Computed values

## an O vacancy near the interface of amorphous SiO2 on β-Ga2O3(-201), 1.2 Å into the β-Ga2O3 from interface 2, at a site bonded to 3 Ga + 1 Si
TASK results
remark: one site in one model; a metastable level in HSE06; the same calculation in HSE06 missed its lab check
(+1/0) charge-state transition level above the valence-band edge of β-Ga2O3: 2.42 eV

## C on O's site near the interface of amorphous Al2O3 on β-Ga2O3(-201), 3.4 Å deep, β-Ga2O3 side of interface 1
DFT (r2SCAN) results
remark: one site in one model; a metastable level in HSE06; includes a wider rearrangement of the stack; an unsure charge correction; its depth differs with its charge; the same calculation in HSE06 missed its lab check
(+4/+3) charge-state transition level above the valence-band edge of β-Ga2O3: 2.06 eV